{"compound": "ordered Sn0.2Si0.8C", "space_group": "Imm2, #44", "system": "neutral antisite silicon on the carbon sublattice (Si_C) (next to 3 Si), 30-atom cell", "method": "HSE06@PBE", "computed width of the largest electronic gap close to EF [eV]": 1.265, "computed occupied-unoccupied gap [eV]": 1.265}
{"compound": "Sc3Zn2InO8 (scandium zinc indium oxide)", "space_group": "Cm, #8", "system": "neutral zinc vacancy defect (Vac_Zn) (site 1 of 2), 28-atom cell", "method": "GGA-PBEsol", "computed width of the largest electronic gap close to EF [eV]": 2.441, "computed occupied-unoccupied gap [eV]": 0.000}